Calculated properties

compound; space group; system; theory; remark; result
AlCoRu (001); Cmcm; 8.5 Å film; PBEsol; -; net magnetic moment 0.70 μB per atom
In2AlSb3; P3m1; (11-20) surface, 6.8 Å film; PBEsol; doubtful: the gap is so narrow that the bands may be crossed or inverted; computed smallest direct gap 0.450 eV
Sn2SeS3; P-3m1; -; LDA; -; hole mass (harmonic mean over directions) 0.655 m_e
VTi4CN4 (001); Immm; 22.3 Å film; PET-MAD-S 1.6 (machine-learned potential); -; surface energy 3.02 J/m²
SnSr2S4; Ama2; V_Sn^{×}, 28-atom cell; HSE03; -; "computed widest gap near the Fermi level 1.937 eV; computed gap between filled and empty levels 1.937 eV"
Li4NH; I41/a; (001) surface, 7.4 Å film; r2SCAN; -; computed band gap 1.19 eV
TiZrGe2Si2 (100); C2; 4.4 Å film; rSCAN; doubtful: it includes the strain energy of another functional's geometry; surface energy 1.25 J/m²
Zr2TiN3; I4/mmm; (001) surface, 13.5 Å film; PBEsol; -; work function 2.30 eV